Computed values

At the GGA-PBEsol level, the Mg-Ag-Zn compound Mg$_{3}$Ag$_{3}$Zn$_{2}$ (space group Immm, no. 71) shows a bulk modulus of 75 GPa. At the r²SCAN-L level, the Ba-Mg-Au-Ag compound BaMgAuAg (space group R3m, no. 160) shows an electronic density of states near the Fermi level (within about 0.2 eV) of 0.521 states/eV per atom and an average Fermi velocity of 5.953 10⁵ m/s. According to r²SCAN, a Sb substitutional on Pt in L12 Fe$_{3}$Pt (space group Pm$\bar{3}$m, no. 221) (site fraction 1/8) (remark: doubtful) has a total spin moment per cell of 70.21 Bohr magnetons. According to HSE, a neutral vanadium monovacancy in titanium tantalum vanadium carbide (Ti$_{4}$TaV$_{3}$C$_{4}$) (space group R3m, no. 160) (24-site supercell) has an electronic density of states near the Fermi level (within about 0.4 eV) of 0.458 states/eV per atom. At the HSE level, CaHF (space group F$\bar{4}$3m, no. 216) shows a median optical excitation energy of 10.69 eV and an E$_{mix}$ (ref. CaF$_{2}$ and CaH$_{2}$, both Fm$\bar{3}$m) of 12.47 meV/atom. At the HSE level, the (100) facet of titanium tungsten niobium oxide (TiW$_{2}$NbO$_{8}$) (space group Cmmm, no. 65) (10.1 Å thick) shows a vacuum work function of 3.93 eV. At the HSE level, the Hf-Mn-Co compound Hf$_{2}$MnCo$_{3}$ (space group R$\bar{3}$m, no. 166) shows an electronic density of states near the Fermi level (within about 0.4 eV) of 0.403 states/eV per atom, a spin polarization near the Fermi level of -0.93 % and a maximum site-projected spin moment of 3.448 Bohr magnetons. According to PET-MAD-S 1.6 (machine-learned potential), a Lu substitutional on La in La-Ga-Al compound LaGa$_{2}$Al$_{2}$ (space group I4/mmm, no. 139) (site fraction 1/9) has a ΔE$_{sub}$ of 1.28 eV.